Computed values

Li3TlNb8O22 in P1 was studied in r2SCANh, where its heat of formation equals -2.75 eV per atom.
delta′-NbN was studied in r2SCAN meta-GGA, where its heat of formation equals -1.32 eV per atom. In the lab, NbN (phase not stated) shows a formation enthalpy of -59 kcal/mol (298 K).
Within r2SCAN+rVV10, NiSnS in P213 is found to have a heat of formation of -0.46 eV per atom.
Within r2SCAN+rVV10, Bi3InTe6 in Cm is found to have a heat of formation of -0.29 eV per atom.
Within r2SCAN meta-GGA, Sc6GeS3 in C2/m is found to have a heat of formation of -1.42 eV per atom.
AgAl3As2Se2 in P-4m2 was studied in r2SCAN meta-GGA, where its heat of formation equals -0.67 eV per atom.
ScMnSi in P-62m was studied in r2SCAN meta-GGA, where its heat of formation equals -0.67 eV per atom.
Within HSEsol, In4GeS4 in Pa-3 is found to have a heat of formation of -0.58 eV per atom.
Within r2SCAN+rVV10, Y6Co2In in Immm is found to have a heat of formation of -0.23 eV per atom.
Within r2SCAN meta-GGA, MgIn2SnN4 in I-42m is found to have a heat of formation of -0.28 eV per atom.
Within r2SCAN meta-GGA, Ta2NbS6 in C2/m is found to have a heat of formation of -1.19 eV per atom.
Zr6ON2 in P-31m was studied in r2SCAN+rVV10, where its heat of formation equals -1.61 eV per atom.
Within r2SCAN meta-GGA, Zr2Be17 in R-3m is found to have a heat of formation of -0.26 eV per atom.
Within r2SCAN+rVV10, Sr2Zn3(PO4)2(TeO3)2 in P2_1/c is found to have a heat of formation of -2.24 eV per atom.
Within r2SCAN meta-GGA, RbNaO in P4/nmm is found to have a heat of formation of -1.21 eV per atom.
AgAlTe2 in I-42d was studied in r2SCANh, where its heat of formation equals -0.49 eV per atom.